Calculated properties

- Ti6ZnC4 (Cmcm): r2SCAN product of resistivity and electron mean free path along the least favourable axis 40.6 ×10⁻¹⁶ Ω m²
- Ba2O8SrV2 (R-3m, #166): r2SCAN in-plane (ab) electron effective mass 2.7 m_e, electron effective mass along the c axis 2.1 m_e
- Ba3Cu2Ho2O10Pt (C2/m, #12): r2SCAN+U formation energy from the elements -2.51 eV per atom
- Mg2Pt2Zn (Immm, #71): r2SCAN stiffness matrix element C44 28.3 GPa, stiffness matrix element C55 32.0 GPa, stiffness matrix element C66 57.6 GPa
- O9Ta3Y (P2_1/m, #11): r2SCAN hole mass along the b-axis 1.7 m_e, hole mass 12° off the ab-plane normal 3.7 m_e, m* of holes at 12° from the a-axis 9.4 m_e
- Pd9AuAl2 (P4/mmm): r2SCAN mean net atomic charge of Pd from Bader analysis -0.38 e, mean net atomic charge of Au from Bader analysis -0.17 e, mean net atomic charge of Al from Bader analysis 1.78 e
- GaYZn2 (P6_3/mmc, #194): r2SCAN EFG tensor eigenvalue V_zz for Ga -1.99 ×10²¹ V/m², asymmetry parameter of the electric field gradient at Ga 0.00, size of the Ga NMR quadrupolar coupling C_Q 8.24 MHz, highest zero-field quadrupole resonance frequency of the Ga nuclei 4.12 MHz
- Ag3F24Sb4 (I-43d, #220): r2SCAN formation energy from the elements -2.24 eV per atom